Simulation summary

compound & space group & system & theory & remark & result & lab value \\
\hline
C5H10N10O2 & P-1 & - & r2SCAN+D3(BJ)-ATM & - & directionally averaged hole effective mass (harmonic mean) 4.338 m0 & - \\
ReNiSn & No. 111 & - & r2SCAN & - & density of states within about 0.4 eV of the Fermi energy 1.005 states/eV per atom; energy difference ΔE with respect to the F$\bar{4}$3m ordered configuration 49.72 meV atom⁻¹ & - \\
C$_2$H$_2$N$_4$O$_{12}$ & No. 14 & - & r2SCAN & - & m$_e$* 7.79 m0 & - \\
antiperovskite Li$_3$SeH & - & - & PET-OMat-S+D3(BJ) (machine-learned potential) & - & volume 11.2 Å³/atom & - \\
V2N & P42/mnm & - & PBEsol & - & E$_{form}$ -1.04 eV atom⁻¹ & V2N (P-31m): formation enthalpy -264.5 kJ/mol (298 K) \\
RbSbTe$_2$ & No. 160 & - & PBEsol & - & Debye temperature (elastic) 168.4 K & - \\
AuAlO$_2$ & No. 122 & on the lattice of AgAlO2 & N12 & - & density of states within about 0.2 eV of the Fermi energy 0.409 states/eV per atom & - \\
YIn$_2$AlN$_4$ & No. 139 & - & HSE06 & - & computed bandgap 1.22 eV & - \\
Fe$_6$Ga$_2$N & No. 123 & - & SevenNet-l3i5 (machine-learned potential) & - & E$_{form}$ -0.21 eV atom⁻¹ & - \\
CaLa3Pt2Si2 & P-1 & - & HSE06 & doubtful: it includes the strain energy of another functional's geometry & energy difference ΔE with respect to the Pm ordered configuration -0.575 meV atom⁻¹ & - \\
Sn5Ge6C & P3m1 & - & PBEsol & - & optical reflectivity at a wavelength of 589 nm 43.91 %; n at 589 nm 4.037; imaginary part of the refractive index at 589 nm 1.849; n at 193 nm 0.702; imaginary part of the refractive index at 193 nm 2.228 & - \\
rutile VO$_2$ & - & +2.25% shear strain between [110] and [001] & vdW-DF & - & magnetization M 0.33 μ_B/atom & - \\